compound, symmetry, case, method, remark, result, measured
Zn2GaSbO6, "R3, rhombohedral", -, DFT-r2SCAN, -, largest component of the Pockels tensor 0.97 pm/V; maximum electro-optic figure of merit n³r 8.60 pm/V; maximum n³r/ε with ε along the applied field 0.56 pm/V, -
Zn3BeSe4, "P-43m, cubic", -, DFT-r2SCAN, -, ΔE_hull 17 meV atom⁻¹; crystal binding energy relative to isolated atoms 3.15 eV atom⁻¹; ρ_calc 5.09 g/cm^3, -
KSrAsO4·8H2O, "I41md, tetragonal", -, DFT-r2SCAN, -, elastic stiffness constant C11 75.1 GPa; elastic stiffness constant C12 32.2 GPa; elastic stiffness constant C13 28.4 GPa; elastic stiffness constant C33 51.4 GPa; elastic stiffness constant C44 11.2 GPa; elastic stiffness constant C66 17.4 GPa, -
MgMnInO4, "P4122, tetragonal", at 600 K, r2SCAN+U, -, κL 5.6 W/mK; isotopically pure lattice thermal conductivity 5.6 W/mK; lattice thermal conductivity at a crystallite size of 100 nm 3.5 W/mK; lattice heat diffusivity 1.7 mm²/s; volumetric specific heat at constant volume 3.26 MJ/(m³ K); heat-capacity-weighted relative anharmonic linewidth (% of phonon frequency) 3.6, -
SnSi2S6, "C2/c, monoclinic", at 300 K, DFT-r2SCAN, -, ω at 50% κph accumulation (100 nm grains) 46 cm^-1; ω at 90% κph accumulation (100 nm grains) 138 cm^-1, -
Tl2HgSnTe4, "I-42m, tetragonal", electrons, r2SCAN with spin–orbit coupling, "The undoped crystal's own electrons and holes change the coefficient by 10 μV/K or more up to 10¹⁸ per cm³ at 300 K, up to 10¹⁹ at 600 K and up to 10¹⁹ at 900 K, and the second set's often at heavier doping and lower temperature too. Those values hang on the gap, and on giving electrons and holes the same relaxation time. r2SCAN usually makes a gap too narrow. HSE06 gives these bands a gap of 0.38 eV", "S (900 K, doping 1e+18 cm⁻³) -149 μV K⁻¹; S (900 K, doping 1e+19 cm⁻³) -185 μV K⁻¹; S (900 K, doping 1e+20 cm⁻³) -176 μV K⁻¹; S (900 K, doping 1e+21 cm⁻³) -81 μV K⁻¹", -
orthorhombic-II HfO2, -, holes, r2SCAN with spin–orbit coupling, -, peak τ-scaled power factor σS²/τ at room temperature 24 ×10¹⁰ W/(m K² s); peak τ-scaled power factor σS²/τ at 600 K 55 ×10¹⁰ W/(m K² s); peak τ-scaled power factor σS²/τ at 900 K 73 ×10¹⁰ W/(m K² s), -
Sr2HoNbO6, P21/c, -, DFT-r2SCAN, -, static relative permittivity 31.2, "Sr2HoNbO6 (phase not stated): static permittivity = 32 (ceramic, microwave frequency)"